Q: What does HSE06-D3(BJ)//r²SCAN+rVV10 give for the ligand transfer F* + SiCl4 → Cl* + SiFCl3, which hands Cl to a top Zr atom (originally bonded to 6 F; already with 2 Cl in place of as many F) on (100)-oriented β-ZrF4 surface (1.54 nm² cell) (remark: not checked against measurements; other bonds change too)?
A: The reaction energy (from the separated reactants to the separated products) is -0.31 eV.

Q: What does LAK on r²SCAN geometries give for a Ga atom (bonded to 5 O at 1.80 to 2.08 Å) in amorphous In-Ga oxide (In:Ga = 1:5) (defect-free, quenched sample 5) (remark: such values missed their lab check; a learned potential made the glass)?
A: The quadrupole coupling C_Q of ⁷¹Ga is -29.6 MHz.

Task: estimate the DFT (r2SCAN) result for an O atom (bonded to 3 In; 3.19 Å from the defect) at interstitial H (charge -1; as a hydroxyl; nearest metals Ga at 2.4 Å, In at 2.8 Å, Zn at 2.9 Å, Zn at 3.0 Å and Ga at 3.6 Å) in amorphous 3:2:1 indium-gallium-zinc oxide (remark: not checked against measurements; a learned potential made the glass; it may ionize in a larger cell; metals trap two of the electrons, and in HSE06 such forms are almost never as stable as charge +1; includes a lasting rearrangement of the glass; without the cell's charged background, about 0.2 eV higher per unit of positive charge; with the core hole its sign may differ).
Answer: initial-state O 1s binding-energy shift (relative to its element's mean in the defect-free film) -0.75 eV and initial-state O 1s binding-energy shift (relative to the same atom without the defect) -0.03 eV

Task: estimate the r²SCAN+rVV10 result for a surface Hf atom (bonded to 4 O and 4 F; 2.4 Å below the adsorbate-free surface's top heavy atom; one of 3 alike) beside intact adsorbed Sn(NMe2)4 on fluorinated (-111) surface of monoclinic HfO2 with 18.3 F atoms per nm² (coverage 0.76 per nm²) (remark: the surface is metastable, as it has a lower form; a bond of the surface opens).
Answer: shortest bond length Hf-O 2.05 Å, longest bond length Hf-O 2.17 Å, shortest bond length Hf-F 2.13 Å and longest bond length Hf-F 2.23 Å

Q: What does RPBE//rev-vdW-DF2 give for the reaction H2* + Cl* → HCl* + H* on Si-terminated Mo5Si3(110) (remark: not checked against measurements)?
A: The reaction energy (each species adsorbed separately) is 0.73 eV.

Task: estimate the rev-vdW-DF2 result for the reaction Si2H6* → SiH3SiH2* + H* on Ir(211) precovered with 1.6 hfac per nm² (1.82 nm² cell, hfac: hexafluoroacetylacetonate) (remark: this method missed its lab check on clean surfaces' barriers; a bond is so stretched that an adsorbate may be little more than its pieces).
Answer: reverse activation barrier from the separately adsorbed products 2.81 eV

Q: What does rev-vdW-DF2 give for SiHCl3* → SiHCl2* + Cl* on NbSi2(10-12), Si-terminated, 3.9 N(CH3)2 nm⁻² precoverage (1.53 nm² cell) (remark: the barrier may be too low, as DFT didn't follow the whole path)?
A: The Si-Cl distance in the transition state (breaking bond) is 2.64 Å, the magnitude of the transition state's imaginary frequency (rigid slab) is 131 cm-1, the net Bader charge on the adsorbate in the transition state is -0.69 e and the zero-point correction to the forward barrier is -0.06 eV.

Q: What does r²SCAN molecular dynamics give for the recoil ejection of Ga(OH) from the surface of GaN(10-10) with one OH on each top Ga and one H on each top N (kick along the outward normal to the group Ga(OH) as a whole, which has 3 Ga-N bonds to the surface and whose Ga lies 2.15 Å below the highest atom, 0.99 nm² cell at 0 K, one trajectory after a recoil of 12.06 eV)?
A: The largest displacement in the slab (as the Ga(OH) comes clear) is 1.44 Å.

Q: What does DD-r²SCAN give for Ge_{Si}–Cl_{i} in elemental silicon (Si) (net spin 0 μB at charge +1 and 1 μB at charge 0) (remark: the pair isn't bound at some charges; from an extrapolated curve; such barriers missed their lab check, and real ones can be far lower)?
A: The classical capture barrier from the configuration-coordinate curves (electron capture at charge +1) is 0.02 eV.

Q: What does PBEsol (partly with r²SCAN force constants) + T-matrix and Boltzmann transport give for the Ta_{C} defect in 4H-carborundum (4H polytype, quasi-cubic (k) C site, charge +2, 1 unpaired electron, Ta relaxed off the site, no free-carrier scattering, 1e20 defects/cm³, averaged over directions) (remark: the same calculation in r2SCAN missed its lab check on dopants that give free carriers; the defect's scattering is probably a little low; leaves out scattering by the defect's spin or reorientation; from a small supercell, whose images affect the defect strongly)?
A: The lattice thermal conductivity at 300 K (free paths limited by boundaries to 20 nm) is 19.3 W/(m K), the lattice thermal conductivity at 300 K (free paths limited by boundaries to 100 nm) is 32.9 W/(m K) and the lattice thermal conductivity at 300 K (free paths limited by boundaries to 1000 nm) is 44.7 W/(m K).

Q: What does PBE0-D3(BJ)/SMD//B3LYP-D4 give for the aqueous reaction H15FSi10 (SMILES F[SiH]1[SiH]2[SiH2][SiH]3[SiH2][SiH]([SiH2]2)[SiH2][SiH]1[SiH2]3) + NH2OH → H18FNOSi10 (SMILES NO[SiH](F)[SiH]1[SiH2][SiH]2[SiH2][SiH2][SiH2][SiH]([SiH2]2)[SiH2]1) (undissociated molecules at 1 mol/L in pure water, no explicit solvent) (remark: checked against only a few measurements)?
A: The Gibbs energy of reaction at 25 °C is -32.8 kJ/mol.

Task: estimate the harmonic transition-state theory on RPBE//rev-vdW-DF2 result for the elementary step BH3* → BH2* + H* on Mo(110) precovered with 2.3 cyclopentadienyl groups per nm² (1.75 nm² cell) (remark: the barrier may be too high, as the path starts above the reactants' lowest state; any barrier to entering the layer is left out).
Answer: log10 of the reaction probability per collision from the gas (300 °C, if the layer doesn't block it) 0.0